{"formula": "beta-Si3N4", "sg": "P63/m", "case": "interstitial Pt", "xc": "r2SCAN", "remark": "this charge state isn't settled", "distance from the Pt atom to its nearest neighbour, N (charge +2) [Å]": 2.42}